According to r2SCAN, MnNi$_2$ [Pnma] has a mass per unit volume of 8.23 g/cm^3, a cohesive energy per atom of 4.35 eV atom⁻¹ and a Fermi-level density of states of 0.563 per eV per atom.
At the r2SCAN level, EuCuSb [P6$_3$/mmc] shows a formation energy from the elements of -0.84 eV atom⁻¹.